Simulation summary

| crystal | space group | case | functional | remark | smallest-magnitude principal value of the ⁶⁹Ga hyperfine tensor [MHz] | middle principal value of A(⁶⁹Ga) by magnitude [MHz] | largest-magnitude principal value of the ⁶⁹Ga hyperfine tensor [MHz] |
|---|---|---|---|---|---|---|---|
| wurtzite gallium(III) nitride | P6_3mc, no. 186 | sodium substitutional on gallium (Na_Ga), charge +1, spin 3/2, about C3v symmetry, nucleus: Ga with 4 N at 1.94 to 2.01 Å, 4.95 Å from the atom with the most spin | HSE | the isotropic part lacks core polarization | -2.76 | -3.23 | -3.23 |
| beta-gallia | - | nitrogen substitutional on oxygen (N_O), charge +2, spin 1/2, on the O site with 3 Ga at a mean 1.91 Å, about C1 symmetry, nucleus: Ga with 5 O at 1.92 to 2.09 Å and 1 N at 2.10 Å, 2.1 Å from the atom with the most spin | HSE | the isotropic part lacks core polarization | -51.0 | -56.3 | -57.2 |
| IGZO (InGaZnO4) | P2/m, no. 10 | aluminum substitutional on zinc next to interstitial oxygen (Al_Zn–O_i), Ga and Zn ordered in rows, charge 0, spin 1/2, about C1 symmetry, nucleus: Ga with 4 O at 1.82 to 1.91 Å, 3.43 Å from the atom with the most spin | HSE | this charge is never the stable one; the isotropic part lacks core polarization | -34.4 | -44.1 | -44.6 |
| zincblende gallium(III) arsenide | - | vacancy on the gallium sublattice next to interstitial hydrogen (V_Ga–H_i), charge -1, spin 1/2, about Cs symmetry, nucleus: Ga with 4 As at 2.43 to 2.48 Å, 2.43 Å from the atom with the most spin, mean of 2 alike | HSE | probably depends on the cell's size; rough, as it's sensitive to the k-mesh; the isotropic part lacks core polarization | -30.5 | -35.8 | -37.6 |